Calculated properties

Calculations on a substitutional phosphorus impurity at the selenium site (site 2 of 5) in Zn2Cd4Se5Te in P3m1 (1 in 15) with DFT-PBEsol yield a calculated gap between filled and empty levels of 0.000 eV.